Calculated properties

Within r2SCAN+rVV10, Sn_2 cluster on monolayer MoTe$_{2}$ (most stable horizontal arrangement) is found to have a minimum intra-cluster Sn-Sn bond length of 2.80 Å, a shortest bond length to surface Te of 2.87 Å, a net Bader charge of the cluster of 0.16 e, a Σm_Hirshfeld over the cluster atoms (spin only) of 0.0 μ_B and an E$_{adh}$, frozen free-cluster reference (positive = bound) of 1.42 eV.
Within r2SCAN on r2SCAN+rVV10 geometries, a vacuum-separated Hf$_{0.5}$Zr$_{0.5}$O$_{2}$ (100) slab containing 6 cation planes and constructed from the non-centrosymmetric orthorhombic structure (space group Pca2_1) (both faces modified, each with 1 × (2 Cl replacing one O) per 26 Å² cell, Hf and Zr occupying alternate planes, polar along c) (remark: not checked against measurements) is found to have an electron potential energy in vacuum outside the positive polar surface minus that outside the negative one of -0.55 eV.
An F atom (bonded to Mo, and to Hf of the surface; one of 2 alike) of intact adsorbed MoF6 on monoclinic HfO$_{2}$(001) after amination, with bridge-bonded NH$_{2}$ at 3.8 nm⁻² and bridge-bonded OH at 3.8 nm⁻² (0.95 nm⁻² coverage) was studied in r2SCAN ΔSCF on r2SCAN+rVV10 geometries (remark: not checked against measurements; the surface is metastable, as it has a lower form; at best metastable, as a reacted form is lower), where its F 1s core-electron binding energy shift (ΔCEBE) relative to F bound to Mo in an isolated MoF$_{6}$ molecule equals -3.84 eV, its initial-state contribution to the fluorine 1s chemical shift from fluorine bonded to molybdenum in MoF$_{6}$ vapour equals -2.71 eV and its final-state component ΔE$_{final}$ of the F 1s shift from F bonded to Mo in MoF$_{6}$ gas equals -1.13 eV.
The etch step *TaOCl + *Cl → TaOCl2(g) (the Ta is an adatom, and takes Cl from the terrace) on (110) surface of tantalum carrying 3.3 Cl per nm² on the terrace (cell area 1.23 nm²) was studied in rev-vdW-DF2//r2SCAN+rVV10 (remark: not checked against measurements; the open-shell product is less sure), where its ΔE$_{r}$ for forming the separated products equals 5.12 eV, its product desorption energy equals 4.45 eV and its ΔE$_{des}$ of the volatile product from its most stable adsorbed configuration located equals 4.58 eV.
Within detailed balance with unit sticking on r2SCAN+rVV10//rev-vdW-DF2, adsorbed AlH$_{2}$(CH$_{3}$) on Al/Ru-terminated RuAl(110) (remark: the same calculation in rev-vdW-DF2 missed its lab check on binding energies; a bond is so stretched that an adsorbate may be little more than its pieces; the slab's lower magnetic state isn't used) is found to have a log10(k$_{des}$/s⁻¹) at 200 °C of -30.1, a log10(k$_{des}$/s⁻¹) at 300 °C of -22.0 and a log10(k$_{des}$/s⁻¹) at 400 °C of -16.4.
Within r2SCAN molecular dynamics, the recoil ejection of Al from the surface of AlN(10$\bar{1}$0) with one OH on each top Al and one H on each top N (0.93 nm² slab at 0 K, Al launched at 24.74 eV along the outward normal from 3.09 Å below the top atom, 4 bonds to substrate N, single run) is found to have an outward normal displacement of Al at t = 4.11 fs of 0.54 Å, an outward normal displacement of Al at t = 8.5 fs of 1.07 Å, an outward normal displacement of Al at t = 12.38 fs of 1.52 Å, an outward normal displacement of Al at t = 17.34 fs of 2.05 Å, an outward normal displacement of Al at t = 22.76 fs of 2.58 Å and an outward normal displacement of Al at t = 27.68 fs of 3.01 Å.
Within r2SCAN-D4/SMD//B3LYP-D4, Si–N bond cleavage by aqueous HF$_{2}$⁻ in the silicon nitride cluster model Si(NH$_{2}$)$_{3}$-NH$_{2}$ (associative path, 1 extra explicit water, 1 M etchant) (remark: this method missed its lab check; the change with temperature is unreliable; with so few waters the barrier may be far off; ωB97M-V's Si-N barriers are far below those from measured etch rates) is found to have a log10 of the pseudo-first-order Eyring rate constant per bond in s⁻¹ at 80 °C and 1 mol/L etchant of 3.8.
The point defect C$_{i}$ in ZnO (q = +1, S = 1/2, no electron-phonon scattering, defect density 1e20 cm⁻³, orientational average) was studied in PBEsol (partly with r2SCAN force constants) + T-matrix and Boltzmann transport (remark: the same calculation in r2SCAN missed its lab check on dopants that give free carriers; the defect's scattering is probably a little low; leaves out scattering by the defect's spin or reorientation; from a small supercell, whose images affect the defect strongly; rough, as an atom is too loosely held to be harmonic), where its lattice thermal conductivity at 300 K with defect scattering from force-constant changes only (defect mass neglected) equals 29.9 W/m·K.
the surface reaction Hf(NH$_{2}$)Cl$_{4}$(ads) → Hf(HCl)(NH)Cl$_{3}$(ads) on HfN(100) with Hf/N termination was studied in RPBE//rev-vdW-DF2 (remark: no saddle was found on the path), where its maximum energy along the proposed reaction path, relative to the adsorbed reactant equals 1.82 eV.
subsurface interstitial P under the Si-terminated hexagonal MoSi2(10-11) surface (1.4 P atoms/nm², most stable site up to 2.15 Å deep) was studied in r2SCAN+rVV10 on rescaled rev-vdW-DF2 geometries (remark: the same calculation in rev-vdW-DF2 missed its lab check on pure metals; a host atom moved far off its site; metastable, as a structure with a displaced host atom lies over 1 eV lower), where its reaction energy ΔE for PH$_{3}$(g) → absorbed P + 3/2 H$_{2}$(g) (ΔE < 0 exothermic) equals 2.74 eV and its energy with respect to surface-adsorbed P equals 4.06 eV.
an O-vacancy–2F complex near the interface of an orthorhombic Hf$_{0.5}$Zr$_{0.5}$O$_{2}$(100) layer on amorphous Al$_{2}$O$_{3}$ (0.0 Å into the a-Al$_{2}$O$_{3}$ from interface 1) was studied in r²SCAN (remark: one site in one model; includes a wider rearrangement of the stack; not checked against measurements), where its total energy gain from adding 2 free F atoms, charge state +1 throughout equals 9.06 eV.
Ag migration by the interstitial mechanism in anatase TiO2 (I41/amd) (path: the lowest for long-range travel, charge +1) was studied in r²SCAN (remark: not checked against measurements), where its lowest principal component of the activation elastic dipole tensor, transition state minus the orientation average of the ground state (positive if the crystal expands) equals -6.2 eV, its ΔP$_{2}$ (ΔP$_{1}$ ≤ ΔP$_{2}$ ≤ ΔP$_{3}$), principal values of the saddle-point elastic dipole minus the orientation-averaged ground-state dipole, positive = expansive equals 7.6 eV and its largest principal value of the saddle-point elastic dipole tensor relative to the orientationally averaged ground-state dipole tensor (positive for lattice expansion) equals 13.8 eV.
cleavage of hydrogen from surface-bound CH$_{3}$CHCH$_{2}$, with CH$_{3}$CHCH and H both staying adsorbed, on Mo$_{5}$Si$_{3}$(110) terminated by silicon was studied in RPBE//rev-vdW-DF2, where its activation barrier relative to the adsorbed reactant equals 0.88 eV and its E$_{TS}$ − E(gas-phase reactant) equals 0.19 eV.
A neutral Ga atom on Ge's site in chlorine-passivated germanium (110) surface (surface supercell of 1.36 nm²) was studied in HSE06-D3(BJ)//r2SCAN+rVV10 (remark: r2SCAN+rVV10 missed its lab check; includes the strain of a crowded layer; its electronic state is in doubt), where its segregation energy, 6th atomic layer → first (top) atomic layer (negative = favourable) equals 0.01 eV.
Within TASK, the Sn_Ga substitutional defect near the amorphous SiO$_{2}$–amorphous InGaZnO$_{4}$ interface, model 2 (3.5 Å from interface 1 in a-InGaZnO$_{4}$, coordinated by 4 O) (remark: one site in one model; shallow levels aren't counted) is found to have an equilibrium charge state over the entire bandgap of amorphous InGaZnO$_{4}$ of 1 e.
the reaction Ru(CH3)Cp(CO)2* → Ru(CH3)Cp(CO)* + CO* on Ru(0001) precovered with 1.9 (Cp) per nm² (A = 1.59 nm²) was studied in harmonic transition-state theory on rev-vdW-DF2 (remark: this method missed its lab check on clean surfaces' barriers; may be too fast, as any rise to the separated fragments isn't counted), where its lg(k$_{fwd}$/s⁻¹) at 200 °C equals 10.4, its lg(k$_{fwd}$/s⁻¹) at 300 °C equals 11.0, its lg(k$_{fwd}$/s⁻¹) at 400 °C equals 11.4 and its log10 of the reactive sticking coefficient at 300 °C, neglecting site blocking by the layer equals 0.0.
Within r2SCAN on r2SCAN+rVV10 geometries, intact adsorbed TiCl4 on hydroxyl-covered monoclinic ZrO$_{2}$($\bar{1}$11) with a bridging OH density of 4.5 × 10¹⁴ cm⁻² (0.75 nm⁻² coverage) (remark: a bond of the surface opens) is found to have an E$_{vac}$(with adsorbate) − E$_{vac}$(without adsorbate) of 1.01 eV.
Within HSE06, interstitial O near the interfaces of SiO$_{2}$ on 4H-SiC(0001) and (000-1) (0.4 Å into the amorphous SiO2 from interface 2, the C face, (000-1), of 4H-SiC against SiO2, bonded to 1 C + 1 Si at charge +1, bonded to 3 Si at charge -2) (remark: one site in one model; a metastable level; this method missed its lab check) is found to have a (-1/-2) charge transition level above the VBM of 4H-SiC of 2.73 eV, an ε(-1/-2) relative to the conduction band minimum of 4H-SiC, measured downward of 0.40 eV, a Fermi level above the amorphous SiO$_{2}$ VBM at which charge states -1 and -2 have equal formation energy of 5.06 eV and an energy from the -1/-2 transition level up to the amorphous SiO$_{2}$ CBM of 2.41 eV.
Within r2SCAN+rVV10, the reaction Ru(EtCp)2 → Ru(EtCp)* + EtCp* (dissociative adsorption) on p(2×2)-O on Ir(111), fcc-hollow O at 0.25 ML coverage (surface supercell of 1.02 nm²) (remark: this method missed its lab check on barriers; a higher saddle may lie on the way; a lower path may exist; the saddle covers only part of the step) is found to have a transition-state energy relative to the adsorbed state of 1.02 eV, a saddle-point energy relative to the separated reactants of -0.68 eV, a barrier for the reverse reaction of 0.75 eV and an effective energy barrier (largest climb from any state to any later state on the path) of 1.02 eV.
HCl* → Cl* + H* on Si-terminated NbSi$_{2}$(10$\bar{1}$2) with 13.7 O/nm² precoverage (A = 1.53 nm²) was studied in harmonic transition-state theory on r2SCAN+rVV10//rev-vdW-DF2 (remark: the same calculation in rev-vdW-DF2 missed its lab check on clean surfaces' barriers; the surface itself rearranges; the layer rearranges into a lower form than its reference; an adsorbed state may be short-lived; only a state on top of the layer, and a chemisorbed one may have been missed; the layer has a lower arrangement that the search missed; counts from the reactant's rearranged layer; the top may be too high, as its layer is in a higher form than the reactant's; may include a further rebuilding of the surface; a lower path, on which other bonds change too, may exist; no saddle, as the path falls straight to the products), where its lg(k$_{fwd}$/s⁻¹) at 200 °C equals 10.4, its lg(k$_{fwd}$/s⁻¹) at 300 °C equals 10.5 and its lg(k$_{fwd}$/s⁻¹) at 400 °C equals 10.6.
Within rev-vdW-DF2//r2SCAN+rVV10, the reaction SiCl3* + H* → SiCl2* + HCl(g) (elimination from an adsorbed fragment; the group's Cl leaves with the other site's H) at two bonded surface atoms (Ge-SiCl3 and Ge-H) on otherwise H-terminated Ge(110) (surface supercell of 1.36 nm²) (remark: not checked against measurements) is found to have a reaction energy to infinitely separated products (best site among those sampled) of 2.19 eV.
Ga on Si's site next to vanadium (V, which isn't a vacancy) on Si's site in 4H-SiC (P63mc) (4H polytype, charge -1, spin 1/2, on the hexagonal site of Si and the quasi-cubic site of Si, about Cs symmetry, nucleus: Si with 4 C at 1.85 to 1.90 Å, 3.11 Å from the atom with the most spin, mean of 2 alike) was studied in r2SCAN on HSE06 geometries (remark: the isotropic part lacks core polarization), where its isotropic HFCC of ²⁹Si equals -28.1 MHz and its anisotropic ²⁹Si hyperfine constant b (A∥ = a + 2b) equals -1.81 MHz.
Within harmonic transition-state theory on optB88-vdW//rev-vdW-DF2, the reaction MoO2I2* → MoOI2* + O* on Mo(321) precovered with 10.8 O per nm² (1.11 nm² cell) (remark: the same calculation in rev-vdW-DF2 missed its lab check on clean surfaces' barriers; the barrier may be far too high, as the path may not begin at the reactant's lowest pose; the saddle has no imaginary mode on a rigid slab; the layer rearranges into a higher form than its reference, and a lower one may exist; may be too fast, as any rise to the separated fragments isn't counted) is found to have a log10 of the reactive sticking coefficient at 300 °C, neglecting site blocking by the layer of 0.0.
Within r²SCAN, the B$_{Si}$–La$_{Hf}$ complex in HfSiO$_{4}$ (I4$_{1}$/amd) (charge 0, Cs symmetry, local vibrational mode: the 3rd highest of 3, in a phonon gap) (remark: its lab check passed, but had no case like this) is found to have an isotopic shift Δν in the harmonic approximation (¹⁰B relative to ¹¹B at the B atom of the defect) of 6.7 1/cm.